Computed values

We ran HSE06 on half-Heusler VCoSb (noncoplanar tetrahedral spin state) (remark: doubtful) and found that its energy relative to the parallel start is 119.1 meV per V atom. We ran PBEsol+SOC on rutile VO2 (space group P4_2/mnm, tetragonal) (udud magnetic order) and found that its energy relative to the parallel start is 60.10 meV per V atom.